First-principles data

DFT (r2SCAN) run on Sr2ScO3F in P4/nmm, #129 finished: effective mass of conduction electrons within the a–b plane = 0.47 m₀, m_e* along c = 0.60 m₀
r2SCAN+U run on MgMnV5O12 in P1, #1 finished: electron mass 5° off the c-axis = 1.5 m₀, electron effective mass at 19° from the normal to the bc plane = 12 m₀, effective mass m_n* for electrons 21° away from [11−1] = 13 m₀
DFT (r2SCAN) run on YAgCdF6 in P4_2nm, #102 finished: effective mass of conduction electrons within the a–b plane = 0.58 m₀, m_e* along c = 0.55 m₀
DFT (r2SCAN) run on CePaAsN2 in I4mm, #107 finished: effective mass of conduction electrons within the a–b plane = 15 m₀, m_e* along c = 20 m₀
r2SCAN+rVV10 run on C13H12O6 in P21 finished: effective mass of electrons along the crystallographic b axis = 10 m₀, effective electron mass in the a direction = 18 m₀
DFT (r2SCAN) run on KSmHP3O10 in P-1 finished: electron mass 11° off the c-axis = 0.51 m₀, electron effective mass at 12° from the b axis = 0.54 m₀, electron effective mass at 11° from the normal to the bc plane = 0.61 m₀
DFT (r2SCAN) run on Li3Al3SiO8 in R-3m finished: effective mass of conduction electrons within the a–b plane = 0.44 m₀, m_e* along c = 0.60 m₀
r2SCAN+rVV10 run on Tl3CrSb2Se6 in C2/m finished: effective mass m_n* for electrons 3° away from [10−1] = 0.28 m₀, effective mass m_n* for electrons 10° away from [101] = 0.44 m₀, effective mass of electrons along the crystallographic b axis = 0.52 m₀
r2SCAN+U run on NiCr2PaO8 in I-4m2, #119 finished: effective mass of conduction electrons within the a–b plane = 6.5 m₀, m_e* along c = 3.3 m₀
r2SCAN+rVV10 run on C12H8FeN4S2 in C2/c, #15 finished: effective mass of electrons along the crystallographic b axis = 0.81 m₀, electron mass 11° off the c-axis = 2.5 m₀, electron effective mass at 11° from the normal to the bc plane = 9.8 m₀
r2SCAN+rVV10 run on Sr3ScP3 in Pnma, #62 finished: effective mass of electrons along the crystallographic b axis = 0.98 m₀, m_e* along c = 1.5 m₀, effective electron mass in the a direction = 1.8 m₀
r2SCAN+rVV10 run on Ba3HoInS6 in R-3c finished: effective mass of conduction electrons within the a–b plane = 1.2 m₀, m_e* along c = 0.40 m₀
r2SCAN+U run on AgMnF4 in I4_1md, #109 finished: effective mass of conduction electrons within the a–b plane = 2.9 m₀, m_e* along c = 4.4 m₀
r2SCAN+rVV10 run on Rb4GaBr7 in C2, #5 finished: m_e* at 4° from a = 0.83 m₀, m_e* at 4° from the ab-plane normal = 1.7 m₀, effective mass of electrons along the crystallographic b axis = 1.8 m₀
r2SCAN+U run on MnSe2O5 in Pbcn, #60 finished: m_e* along c = 0.94 m₀, effective mass of electrons along the crystallographic b axis = 1.4 m₀, effective electron mass in the a direction = 2.3 m₀
r2SCAN+rVV10 run on CsKNbCl6 in P-31c, #163 finished: effective mass of conduction electrons within the a–b plane = 12 m₀, m_e* along c = 12 m₀
DFT (r2SCAN) run on melilite-type Er2Be2GeO7 finished: effective mass of conduction electrons within the a–b plane = 0.45 m₀, m_e* along c = 0.58 m₀
r2SCAN+rVV10 run on CsYSnCl6 in P312, #149 finished: effective mass of conduction electrons within the a–b plane = 2.2 m₀, m_e* along c = 3.6 m₀
DFT (r2SCAN) run on TlAl(BO3)2 in R-3, #148 finished: effective mass of conduction electrons within the a–b plane = 0.69 m₀, m_e* along c = 1.5 m₀
r2SCAN+rVV10 run on C11H15N5O3 in P-1, #2 finished: m_e* at 13° from a = 5.2 m₀, electron effective mass at 9° from the b axis = 12 m₀
DFT (r2SCAN) run on MgAlH5 in C222_1, #20 finished: m_e* along c = 0.20 m₀, effective electron mass in the a direction = 1.1 m₀, effective mass of electrons along the crystallographic b axis = 2.7 m₀
DFT (r2SCAN) run on Na2Ni2NpSe4 in P-1, #2 finished: m_e* at 19° from a = 1.2 m₀, m_e* at 15° from the ab-plane normal = 4.2 m₀, effective mass m_n* for electrons 15° away from [110] = 6.3 m₀
DFT (r2SCAN) run on CuHgPu2O8 in Pm, #6 finished: m_e* at 17° from a = 10 m₀, m_e* at 17° from the ab-plane normal = 19 m₀, effective mass of electrons along the crystallographic b axis = 23 m₀
r2SCAN+U run on LiGe2MoO6 in C2/c, #15 finished: m_e* at 3° from the ab-plane normal = 0.46 m₀, m_e* at 3° from a = 0.49 m₀, effective mass of electrons along the crystallographic b axis = 0.50 m₀